Computed values

formula	case	theory	remark	result
N at the coincidence interface of Rh(111) with N-terminated WC-type TaN(0001)	one solute atom per 1.00 nm², matched at 16:13 surface cells, rotated by 13.9°, TaN strained by 1.5% and 1.5%	RPBE	not checked against measurements; an idealized interface, with no sites tried inside the TaN	minimum segregation energy over all sites, relative to an interstitial site in bulk Rh (negative if bound) -0.40 eV
O at the fcc Rh Σ7 (321)[1̄11] symmetric tilt GB	most stable interstitial site, one solute atom per 0.81 nm²	r2SCAN	this method missed its lab check	segregation energy from interstitial solution in bulk rhodium (negative when the solute is bound) -1.00 eV
C at the coincidence interface of Rh(111) with N-terminated TiN(111)	substituting for Rh 2.0 Å from the interface plane, one solute atom per 1.00 nm², matched at 16:13 surface cells, rotated by 13.9°, TiN strained by -0.4% and -0.4%	r2SCAN	not checked against measurements; an idealized interface, with no sites tried inside the TiN; the solute relaxes over 1 Å off that site	segregation energy from interstitial solution in bulk rhodium (negative when the solute is bound) -0.10 eV
N at the Rh/β-Si₃N₄ coincidence phase boundary, (111) plane of Rh against (0001) plane of β-Si₃N₄	one solute atom per 1.56 nm², matched at 25:3 surface cells, rotated by 30°, Si3N4 strained by 2% and 2%	PBEsol	not checked against measurements; an idealized interface, with no sites tried inside the Si3N4	minimum segregation energy over all sites, relative to an interstitial site in bulk Rh (negative if bound) -1.04 eV
C at the Rh(111)/Ti(0001) coincidence interface	most stable interstitial site, one solute atom per 1.00 nm², matched at 16:13 surface cells, rotated by 13.9°, Ti strained by 1.6% and 1.6%	r2SCAN	not checked against measurements; an idealized interface, with no sites tried inside the Ti; a lower structure may exist	segregation energy from interstitial solution in bulk rhodium (negative when the solute is bound) -0.62 eV
O at the coincidence-lattice interface between Rh(111) and Si-terminated 3C-SiC(111)	one solute atom per 0.75 nm², matched at 4:3 surface cells, rotated by 30°, SiC strained by 0.7% and 0.7%	PBEsol	not checked against measurements; an idealized interface, with no sites tried inside the SiC	minimum segregation energy over all sites, relative to an interstitial site in bulk Rh (negative if bound) -1.74 eV
O-segregated Rh(111)/wz-AlN(0001̄) coincidence interface, N-terminated	substituting on the most compressed Rh site, one solute atom per 0.75 nm², matched at 4:3 surface cells, rotated by 30°, AlN strained by -0.1% and -0.1%	r2SCAN	not checked against measurements; an idealized interface, with no sites tried inside the AlN	segregation energy from interstitial solution in bulk rhodium (negative when the solute is bound) -0.84 eV
H-doped Rh(111)/bcc Ta(110) coincidence interface	one solute atom per 0.75 nm², matched at 6:5 surface cells, rotated by 19.5°, Ta strained by -0.4% and -2.4%	r2SCAN	not checked against measurements; an idealized interface, with no sites tried inside the Ta	minimum segregation energy over all sites, relative to an interstitial site in bulk Rh (negative if bound) -0.15 eV
interfacial N in the Rh(111)/SiO₂(0001) coincidence interface (crystalline SiO₂, α-quartz structure, O-terminated)	one solute atom per 0.81 nm², matched at 13:4 surface cells, rotated by 13.9°, SiO2 strained by -1.5% and -1.5%	PBEsol	not checked against measurements; an idealized interface, with no sites tried inside the SiO2	minimum segregation energy over all sites, relative to an interstitial site in bulk Rh (negative if bound) -0.95 eV
O at the coincidence interface of Rh(111) with two sheets of graphene	one solute atom per 0.81 nm², matched at 13:16 surface cells, rotated by 13.9°, graphene strained by -1.6% and -1.6%	RPBE+D4	not checked against measurements; an idealized interface, with no sites tried inside the graphene	minimum segregation energy over all sites, relative to an interstitial site in bulk Rh (negative if bound) -3.36 eV